Sc solute atom at the [0001]-tilt Σ7 (21-30) symmetric GB in hexagonal close-packed Ru, optimal segregation site, A = 0.61 nm² per solute atom by r2SCAN => shortest Sc-Ru distance from the solute 2.73 Å, QTAIM charge of the Sc solute 1.60 e, V_Vor(Sc solute) 17.6 Å³